{"formula": "ordered Hf0.5Zr0.5O2", "sg": "Pc", "case": "magnesium-titanium pair (Mg_Hf–Ti_Hf), polar o-phase, (001) planes stacked Hf/Zr/Hf/Zr, q = 0", "xc": "DFT (r2SCAN)", "Q_Zr (Bader, single atom at r = 4.5 Å from the defect centre) [e]": 2.67, "Q_O (Bader, single atom at r = 4.8 Å from the defect centre) [e]": -1.32, "Q_Zr (Bader, single atom at r = 4.9 Å from the defect centre) [e]": 2.68}